First-principles data

SnWO5 [Pm]; PBEsol; frequency of the lowest Γ-point optical mode (negative values denote imaginary frequencies): -104.5 1/cm
magnesium zinc oxide (MgZnO2) [P3m1], [0001] axis strained uniaxially by -0.75%; PBE+D3; harmonic average of the effective mass of holes over crystal directions: 1.088 m_0
Sb2SSeI2, atomically thin sheet, in-plane ε_xx = ε_yy = +1.5%; HSE06@PBE; computed bandgap: 2.3 eV
barium strontium vanadium oxide (BaSrV2O7) [Immm]; r²SCAN; max. atomic spin moment m_s: 0.000 Bohr magnetons
barium calcium hafnium oxide (BaCaHf2O6) [Pmm2]; PBE; effective mass of electrons: 0.65 m_0
titanium vanadium carbide (Ti3V5C4) [P3m1], fixed Ti3Ta5C4 cell; PBE; net magnetization: 0.2 μB per atom
cadmium tin copper oxide (Cd2SnCuO4) [Pmm2]; PBE; max. atomic spin moment m_s: 0.528 Bohr magnetons
Sr2RuSnO6 [I4/m], +1% biaxial strain in the (100) plane, other dimensions held; PBE (remark: not the ground state); net magnetization: 0.2 μB per atom
Cs2Au2I3Cl3 [Fmm2]; PBE0@PBE; computed minimum vertical band gap: 2.311 eV
21R-SiC [R3m]; r2SCAN+rVV10; computed bandgap: 2.2 eV [experimental value: band gap = 2.86 eV (21R, exciton energy gap, at 4.2 or 6 K)]
Ge3Si3N8 [C2], +2% (010) biaxial strain, out-of-plane dimension fixed; PBE; mean in-plane stress σ_∥ (positive = tensile): 9.042 GPa
YVO4 [I41/amd], +1.5% uniaxial strain along [110]; PBEsol; unit-cell parameter a: 7.121 Å; unit-cell parameter c: 6.240 Å; density: 4.280 g/cm^3; average nearest-neighbor distance: 1.807 Å; minimum first-shell coordination distance d_min of V: 1.710 Å; longest V–neighbour distance in the first coordination sphere: 1.710 Å [experimental value: unstrained YVO4 (I41/amd): density = 4.22 g/cm³ (298 K); unstrained YVO4 (wakefieldite, I41/amd): a = 7.105, c = 6.29 Å]
Sn2Si3C4Ge [Cm], +2% equibiaxial strain in (001); r²SCAN; average volume per atom: 15 Å^3/atom
indium gallium aluminum nitride (InGaAl2N4) [P3m1]; PBE; density: 5.010 g/cm^3; average nearest-neighbor distance: 1.946 Å; unit-cell parameter a: 3.254 Å; unit-cell parameter c: 10.64 Å; mean bond length between the In site and its 4 nearest neighbours: 2.117 Å
Co4Pd8PbSb3 [Pmm2]; PBE; net magnetization: 0.4 μB per atom
vanadium cobalt nickel silicide (VCo2NiSi2) [Pmc21]; PBE; net magnetization: 0.3 μB per atom
TaWCN [Pmm2]; PBEsol; DOS within ~0.2 eV of E_F: 0.088 states/eV per atom
Ca3PBi [Pm-3m]; PBEsol; computed bandgap: 0.2 eV
PdNi3GeSi3 [Pm], [010] axis strained uniaxially by +2%; r2SCAN+rVV10; DOS within ~0.2 eV of E_F: 0.305 states/eV per atom
ZrNbCN [R3m]; PBE; DOS within ~0.2 eV of E_F: 0.339 states/eV per atom; average v_F: 6.510 10⁵ m/s; directionally averaged bare plasma frequency: 6.146 eV; in-plane Drude plasma frequency: 6.645 eV; c-axis Drude plasma frequency: 4.998 eV; direction-averaged ρλ: 9.512 10⁻¹⁶ Ω m²
lithium silver hydride (LiAgH2) [Pmn21]; LDA; computed bandgap: 1.5 eV
Mo4S7Se [P3m1]; MACE-MPA-0+D3(BJ) (machine-learned potential); stiffness matrix element C44: 10.43 GPa; ν_VRH: 0.275
mercury magnesium sulfide (HgMgS2) [P63mc]; PBEsol (remark: doubtful); average high-frequency dielectric constant: 6.884; direction-averaged n(0): 2.624
SnGe [R-3m]; PBEsol; average volume per atom: 29 Å^3/atom
tungsten molybdenum sulfide (WMoS4) [P-6m2], [11-20] axis strained uniaxially by +1.2%; PBE+D3(BJ); average volume per atom: 17 Å^3/atom
tin magnesium oxide (SnMgO2) [P21/m], -0.5% equibiaxial strain in (001); PBE0@PBE; computed bandgap: 3.2 eV
barium strontium zirconium oxide (BaSrZr2O6) [Pmm2]; PBE0@PBE; computed bandgap: 5.8 eV
calcium cobalt oxide (CaCoO2) [P4/mmm], [100] axis strained uniaxially by -1.6%; rigid-ion Morse (force field); energy difference ΔE with respect to the unstrained lattice: 1.933 meV/atom; tension-positive uniaxial stress: -3.243 GPa
SnSi3O8 [P3], fixed GeSi3O8 cell; PBE; harmonic average of the effective mass of holes over crystal directions: 2.339 m_0
In2GaAl3N6 [P3m1], at 10 GPa; PBEsol; computed minimum vertical band gap: 1.159 eV
In4Te2SeS, atomically thin sheet, +1.5% uniaxial strain along the shortest lattice vector; LDA (remark: doubtful); ionization potential: 5.5 eV
InAlO3 [P63/mmc], +1% biaxial strain in the (0001) plane; PBEsol; energy difference ΔE with respect to the unstrained lattice: 2.001 meV/atom; mean in-plane stress σ_∥ (positive = tensile): 3.113 GPa